First-principles data

Ni5Sn (R32), neutral Sn-on-Ni antisite (next to 10 Ni and 2 Sn), 24-atom cell / BLYP / electronic DOS in a window of about ±0.4 eV centered on the Fermi energy 1.223 states/eV per atom / maximum spin magnetic moment on a single atom 0.006 μB
cubic MgO$_2$, $\mathrm{Zr_{Mg}}$ center, sublattice concentration 1/8 / hybrid DFT (HSE06) (remark: doubtful: it includes the strain energy of another functional's geometry) / ΔE$_{sub}$ -2.34 eV